{"formula": "Hf2GaN", "sg": "No. 160", "xc": "r2SCAN", "resistivity–mean free path product in the basal plane [10⁻¹⁶ Ω m²]": 13.65, "ρ × λ parallel to the c axis [10⁻¹⁶ Ω m²]": 23.79}
{"formula": "Sc2SeS", "sg": "No. 166", "xc": "r2SCAN", "resistivity–mean free path product in the basal plane [10⁻¹⁶ Ω m²]": 14.14, "ρ × λ parallel to the c axis [10⁻¹⁶ Ω m²]": 34.85, "total energy with respect to the R3m structure [meV per atom]": 1.10}
{"formula": "LiAgCu", "sg": "P3m1", "xc": "r2SCAN+D3(BJ)", "resistivity–mean free path product in the basal plane [10⁻¹⁶ Ω m²]": 7.228, "ρ × λ parallel to the c axis [10⁻¹⁶ Ω m²]": 16.55}
{"formula": "Cu3Sc", "sg": "No. 139", "xc": "PBEsol", "resistivity–mean free path product in the basal plane [10⁻¹⁶ Ω m²]": 9.623, "ρ × λ parallel to the c axis [10⁻¹⁶ Ω m²]": 17.83}
{"formula": "Hf3NbRh2", "sg": "No. 123", "xc": "PBEsol", "resistivity–mean free path product in the basal plane [10⁻¹⁶ Ω m²]": 8.835, "ρ × λ parallel to the c axis [10⁻¹⁶ Ω m²]": 30.27, "Poisson's ratio (Voigt–Reuss–Hill average)": 0.374}
{"formula": "AuPd2Sn", "sg": "No. 156", "case": "using the AuAg2Sn cell parameters", "xc": "PBEsol", "resistivity–mean free path product in the basal plane [10⁻¹⁶ Ω m²]": 10.05, "ρ × λ parallel to the c axis [10⁻¹⁶ Ω m²]": 16.24}
{"formula": "NbRuC", "sg": "No. 156", "xc": "r2SCAN", "resistivity–mean free path product in the basal plane [10⁻¹⁶ Ω m²]": 9.803, "ρ × λ parallel to the c axis [10⁻¹⁶ Ω m²]": 6.270}
{"formula": "LaScAl2", "sg": "No. 123", "xc": "WC", "resistivity–mean free path product in the basal plane [10⁻¹⁶ Ω m²]": 17.14, "ρ × λ parallel to the c axis [10⁻¹⁶ Ω m²]": 22.58}
{"formula": "IrAlCu2", "sg": "No. 99", "xc": "r2SCAN", "resistivity–mean free path product in the basal plane [10⁻¹⁶ Ω m²]": 10.64, "ρ × λ parallel to the c axis [10⁻¹⁶ Ω m²]": 24.38}
{"formula": "TiZrCu", "sg": "No. 107", "xc": "LDA", "resistivity–mean free path product in the basal plane [10⁻¹⁶ Ω m²]": 14.38, "ρ × λ parallel to the c axis [10⁻¹⁶ Ω m²]": 18.80}
{"formula": "LaNiGe2", "sg": "No. 166", "xc": "SG4", "resistivity–mean free path product in the basal plane [10⁻¹⁶ Ω m²]": 19.16, "ρ × λ parallel to the c axis [10⁻¹⁶ Ω m²]": 18.77}
{"formula": "MgSi2", "sg": "R-3m", "case": "on the lattice of MgGe2", "xc": "PBEsol", "resistivity–mean free path product in the basal plane [10⁻¹⁶ Ω m²]": 22.43, "ρ × λ parallel to the c axis [10⁻¹⁶ Ω m²]": 12.08}
{"formula": "InNiSn", "sg": "No. 129", "xc": "PBEsol", "resistivity–mean free path product in the basal plane [10⁻¹⁶ Ω m²]": 11.57, "ρ × λ parallel to the c axis [10⁻¹⁶ Ω m²]": 17.46, "Poisson's ratio (Voigt–Reuss–Hill average)": 0.291, "longitudinal wave speed cL in a polycrystal [km/s]": 4.146, "transverse wave speed cT in a polycrystalline solid [km/s]": 2.253, "Debye temperature from elastic constants [K]": 280.1}
{"formula": "Sr2MgAg", "sg": "R3m", "xc": "r2SCAN", "resistivity–mean free path product in the basal plane [10⁻¹⁶ Ω m²]": 17.27, "ρ × λ parallel to the c axis [10⁻¹⁶ Ω m²]": 20.37}
{"formula": "RuNiIr", "sg": "I4mm", "case": "on the lattice of RuNiCu", "xc": "PBEsol", "resistivity–mean free path product in the basal plane [10⁻¹⁶ Ω m²]": 3.936, "ρ × λ parallel to the c axis [10⁻¹⁶ Ω m²]": 5.419}
{"formula": "TaPt2Ag", "sg": "No. 139", "xc": "BEEF-vdW", "resistivity–mean free path product in the basal plane [10⁻¹⁶ Ω m²]": 23.60, "ρ × λ parallel to the c axis [10⁻¹⁶ Ω m²]": 19.35}